formula; space group; system; method; remark; result; measured
Ta₂BP; No. 194; neutral vacant tantalum site (VTa), cell size N_atoms = 32; r2SCAN-L; -; density of states within about 0.4 eV of the Fermi energy 0.331 states/eV per atom; -
Sn₂SrCs₂Se₄(010) surface; No. 12; film thickness 6.3 Å; PBEsol+D3; doubtful: the cells may differ in a second way, such as a distortion that only some of them made, so their differences needn't come from the stated change; electron affinity χ 2.71 eV; -
SnNi₆Pt; No. 187; neutral vacant nickel site (VNi) (site 2 of 2), pure-element reservoirs, 24-atom supercell; r2SCAN+rVV10; doubtful: it includes the strain energy of another functional's geometry; defect formation energy 0.95 eV; -
corundum-type diindium trisulfide; -; -; sX-LDA; -; calculated smallest direct gap 1.252 eV; In2S3 (β, tetragonal, spinel type, I41/amd): smallest direct gap = 2.03 eV
Bi₂Fe(101) surface; No. 140; film thickness 4.4 Å; PBEsol; doubtful: the result may have an error that comes from the set-up or the analysis; maximum atom-resolved spin moment 2.493 μ_B; -
CoLaC₂(110) surface; No. 38; film thickness 11.8 Å; BEEF-vdW; doubtful: the gap is so narrow that the bands may be crossed or inverted; calculated smallest direct gap 0.141 eV; -
Pd₉Zr₂Ge; No. 123; neutral germanium-on-palladium antisite (GePd) (site 2 of 4), pure-element reservoirs, 24-atom supercell; r2SCAN+SOC; doubtful: it includes the strain energy of another functional's geometry; defect formation energy 1.82 eV; -
Hf₃GeO₈; No. 121; -; GW (G0W0@r2SCAN); -; "calculated maximum gap around the Fermi energy 6.486 eV; calculated energy gap between occupied and unoccupied states 6.486 eV"; -
ordered TaAs₁.₅P₀.₅; No. 12; lead substituting for arsenic (PbAs) (8-fold site), 1/18 substitution; r2SCAN; -; density of states within about 0.4 eV of the Fermi energy 0.203 states/eV per atom; -
Nb₂TeS₂; No. 8; -; PBEsol; -; density of states within about 0.4 eV of the Fermi energy 0.385 states/eV per atom; -
α-dirubidium telluride(010) surface; -; film thickness 11.0 Å; BEEF-vdW; -; ionisation energy 3.49 eV; Rb2Te (phase not stated): ionisation energy = 3.7 eV (photoemission threshold)
InIrY₂; No. 123; cadmium substituting for indium (CdIn), 1/8 substitution; r2SCAN; -; substitutional energy 0.38 eV; -
In2SnTeO8; Cmmm; -; PBEsol; -; "S-wave velocity of the polycrystalline material 3.270 km/s; ΘD (elastic) 469.8 K"; -
CsI2Br; Pnma; (010) surface, 13.1 Å film; PBEsol+D3(BJ); -; electron affinity χ 3.90 eV; -
Sn₂Ge₅Se₂Te₅; No. 8; neutral vacant germanium site (VGe) (site 1 of 5), pure-element reservoirs, 42-atom supercell; HSE06; doubtful: it includes the strain energy of another functional's geometry; defect formation energy 0.54 eV; -
ordered WS₁.₅Te₀.₅; No. 10; -; HSE06+D3; -; effective mass of electrons 0.52 m_e; -